Within HSE06+D3(BJ), an O vacancy near the a-HfO2/monolayer-WSe2 interface (a-HfO2 side, 2.0 Å from interface 1, site with 3 Hf nearest neighbors) (remark: one site in one model; the defect moves or rebonds away from this site; includes a wider rearrangement of the stack; a lower structure may be missing; this method missed its lab check) is found to have a defect effective U parameter centered on charge state +1 of -0.47 eV.

a C vacancy near the interface of SiO2 on 4H-SiC(1-100) (2.1 Å into the 4H-SiC from interface 2, at a site bonded to 4 Si) was studied in HISS (remark: one site in one model; the same calculation in HSE06 missed its lab check), where its defect effective U parameter centered on charge state -1 equals 0.29 eV.

N_O near the a-HfO2/a-SiO2 interface (a-HfO2 side, 1.3 Å from interface 1, site with 3 Hf nearest neighbors) was studied in r2SCAN (remark: one site in one model; includes a wider rearrangement of the stack; not converged with the cell's size; the same calculation in HSE06 missed its lab check), where its defect effective U parameter centered on charge state +1 equals -0.58 eV and its defect effective U parameter centered on charge state 0 equals 0.08 eV.

Al vacancy close to the Al0.25Ga0.75N(0001)/Al2O3 interface (depth 6.0 Å in Al0.25Ga0.75N, interface 1 = Ga-polar (0001) Al0.25Ga0.75N meeting Al2O3, 4 N nearest neighbours) was studied in r2SCAN (remark: one site in one model; the same calculation in HSE06 missed its lab check), where its defect effective U parameter centered on charge state -1 equals 0.44 eV and its defect effective U parameter centered on charge state -2 equals 0.43 eV.

Within HISS, near-interface oxygen vacancy in a-La2O3/a-SiO2 (a-La2O3 side, 2.2 Å from interface 2, site with 4 La nearest neighbors) (remark: one site in one model; a nearby site is lower; a lower state of another sort isn't counted; not converged with the cell's size; a lower structure may be missing; the same calculation in HSE06 missed its lab check) is found to have a defect effective U parameter centered on charge state +1 of 0.15 eV.

O_i near the a-HfO2/a-Al2O3 interface (layer: amorphous HfO2, distance from interface 1: 5.8 Å, bonded atoms: 3 Hf + 1 O (charge +2), 4 Hf (charge -2)) was studied in r2SCAN (remark: one site in one model; the same calculation in HSE06 missed its lab check), where its defect effective U parameter centered on charge state +1 equals -0.13 eV.

Ga-on-As substitution close to the HfO2/GaAs(110) heterointerface (7.3 Å from interface 1 toward the GaAs bulk, top (110) GaAs/HfO2 boundary, bonds to 4 Ga) was studied in HSE06 (remark: one site in one model; this method missed its lab check), where its defect effective U parameter centered on charge state +1 equals 0.36 eV, its defect effective U parameter centered on charge state 0 equals 0.38 eV and its defect effective U parameter centered on charge state -1 equals 0.30 eV.

Within HISS, an Al-vacancy defect near the interface of pseudomorphically strained Al0.5Ga0.5N on GaN(0001) (1.6 Å into Al0.5Ga0.5N off interface 1, where GaN presents its Ga face (0001) to Al0.5Ga0.5N, 4×N coordination) (remark: one site in one model; the defect moves or rebonds away from this site; a broken-symmetry spin state; the same calculation in HSE06 missed its lab check) is found to have a defect effective U parameter centered on charge state +2 of -0.76 eV and a defect effective U parameter centered on charge state +1 of 0.81 eV.

Within HISS, O interstitial in amorphous InGaZnO4 (cooling rate 270 K/ps) (at a site where it rests at charge 0 as a peroxide ion, with O bonded to Zn at 2.00 Å, In at 2.09 Å, and O bonded to In at 2.12 Å, Zn at 2.27 Å, Zn at 2.32 Å) (remark: a learned potential made the glass; not checked against measurements, and a related check on crystals missed; a single hole may be bound too weakly; one site in one model; includes a lasting rearrangement of the glass) is found to have an effective correlation energy U of -0.25 eV.

H_i near the a-Al2O3/bixbyite In2O3(001) interface (2.1 Å inside c-In2O3 (bixbyite) from interface #1, 1 O neighbours at charge +1, 1 In neighbours at charge -1) was studied in TASK (remark: one site in one model; not converged with the cell's size; its depth differs with its charge; the same calculation in HSE06 missed its lab check), where its defect effective U parameter centered on charge state 0 equals -3.26 eV.

interstitial Cl near the interface of SiO2 on Si3N4 (2.5 Å into the amorphous SiO2 from interface 2, bonded to 1 N at charge +1, bonded to 1 Si at charge -1) was studied in HISS (remark: one site in one model; its depth differs with its charge; the same calculation in HSE06 missed its lab check), where its defect effective U parameter centered on charge state 0 equals 1.13 eV.

Within r2SCAN, interstitial H near the Ge(001)/HfO2 interface (interface 2 (lower (001) face of Ge, against HfO2), 2.3 Å into the Ge, coordinated by 2 Ge in charge state +1 and by 1 Ge in charge state -1) (remark: one site in one model; its depth differs with its charge; the same calculation in HSE06 missed its lab check) is found to have a defect effective U parameter centered on charge state 0 of -1.20 eV.

Within r2SCAN, a silicon monovacancy near the interface of Si2N2O with the (001) face of silicon (depth 7.8 Å in Si (interface 1), site coordinated by 4 Si) (remark: one site in one model; a nearby site is lower; a lower state of another sort isn't counted; the same calculation in HSE06 missed its lab check) is found to have a defect effective U parameter centered on charge state +1 of 0.16 eV, a defect effective U parameter centered on charge state 0 of 0.60 eV, a defect effective U parameter centered on charge state -1 of 0.27 eV and a defect effective U parameter centered on charge state -2 of 0.56 eV.

Within r2SCAN, interstitial H near the Ge(001)/Al2O3 interface (0.7 Å into the amorphous Al2O3 from interface 1, the upper (001) face of Ge against Al2O3, bonded to 1 O at charge +1, bonded to 1 O at charge -1) (remark: one site in one model; includes a wider rearrangement of the stack; the H stays a proton, with its electrons on the stack's own atoms; its depth differs with its charge; the same calculation in HSE06 missed its lab check) is found to have a defect effective U parameter centered on charge state 0 of -2.84 eV.

Within r2SCAN, N_O near the a-HfO2/a-In3GaZn2O8 interface (0.5 Å deep in the a-HfO2 layer measured from interface 1, bonded to 2 Hf, 1 In and 1 Zn) (remark: one site in one model; includes a wider rearrangement of the stack; not converged with the cell's size; the same calculation in HSE06 missed its lab check) is found to have a defect effective U parameter centered on charge state +4 of 0.65 eV, a defect effective U parameter centered on charge state +3 of -1.12 eV, a defect effective U parameter centered on charge state +2 of 0.71 eV and a defect effective U parameter centered on charge state +1 of 0.05 eV.

an N vacancy near the interface of Si3N4 on Si(111) (5.4 Å into the amorphous Si3N4 from interface 1, at a site bonded to 3 Si) was studied in HISS (remark: one site in one model; the defect moves or rebonds away from this site; the same calculation in HSE06 missed its lab check), where its defect effective U parameter centered on charge state 0 equals -1.32 eV.

Within HSE06, a C vacancy near the Al2O3/4H-SiC(0001) interface (Si-coordinated site (CN = 4) in 4H-SiC, d = 1.4 Å from interface 1, (0001) Si face in contact with Al2O3) (remark: one site in one model; the defect moves or rebonds away from this site; this method missed its lab check) is found to have a defect effective U parameter centered on charge state +1 of -0.32 eV and a defect effective U parameter centered on charge state 0 of 1.32 eV.

Within HSE06, O_i near the a-HfO2/a-InGaZnO4 interface (depth 0.0 Å in amorphous HfO2 measured from interface 1, 2 O bonds in the +2 charge state, 1 Ga + 1 Hf + 1 Zn bonds in the -2 charge state) (remark: one site in one model; includes a wider rearrangement of the stack; the defect moves or rebonds away from this site; this method missed its lab check) is found to have a defect effective U parameter centered on charge state 0 of 2.02 eV.

an Al vacancy near the interface of Si3N4 on the polar faces of Al0.25Ga0.75N (1.4 Å into the Al0.25Ga0.75N from interface 2, the N face, (000-1), of Al0.25Ga0.75N against Si3N4, at a site bonded to 4 N) was studied in r2SCAN (remark: one site in one model; includes a wider rearrangement of the stack; not converged with the cell's size; the same calculation in HSE06 missed its lab check), where its defect effective U parameter centered on charge state -2 equals 0.66 eV.

interstitial H near the interface of GeO2 on Ge(001) (2.5 Å into the Ge from interface 2, bonded to 1 O at charge +1, bonded to 1 Ge at charge -1) was studied in TASK (remark: one site in one model; includes a wider rearrangement of the stack; not converged with the cell's size; its depth differs with its charge; the same calculation in HSE06 missed its lab check), where its defect effective U parameter centered on charge state 0 equals 0.15 eV.

Within HISS, a Si vacancy near the interface of a HfO2/SiO2 stack on Si(110) (0.8 Å into the Si from interface 1, the upper (110) face of Si against SiO2, at a site bonded to 1 O + 3 Si) (remark: one site in one model; includes a wider rearrangement of the stack; the same calculation in HSE06 missed its lab check) is found to have a defect effective U parameter centered on charge state +1 of 0.12 eV.

Within HISS, interstitial oxygen close to the interface between HfO2 and GaN(0001) (0.3 Å into the GaN from interface 1, the Ga face, (0001), of GaN against HfO2, bonded to 1 Ga + 1 N at charge 0, bonded to 1 Ga + 2 Hf at charge -2) (remark: one site in one model; the defect moves or rebonds away from this site; its depth differs with its charge; the same calculation in HSE06 missed its lab check) is found to have a defect effective U parameter centered on charge state -1 of -1.67 eV.

N_O near the a-Al2O3/a-InGaZnO4 interface (a-Al2O3 side, 5.2 Å from interface 2, site with 3 Al nearest neighbors) was studied in r2SCAN (remark: one site in one model; a nearby site is lower; a lower state of another sort isn't counted; includes a wider rearrangement of the stack; not converged with the cell's size; an unsure charge correction; the same calculation in HSE06 missed its lab check), where its defect effective U parameter centered on charge state +4 equals 1.64 eV and its defect effective U parameter centered on charge state +3 equals -1.19 eV.

Within HSE06, Pt on Si's site near the interface of pseudomorphic Si0.75Ge0.25 on Si(001) (2.1 Å from interface 1 on the Si0.75Ge0.25 side, site with 4 Si neighbors) (remark: one site in one model) is found to have a defect effective U parameter centered on charge state +1 of 0.18 eV, a defect effective U parameter centered on charge state 0 of 0.66 eV and a defect effective U parameter centered on charge state -1 of 0.31 eV.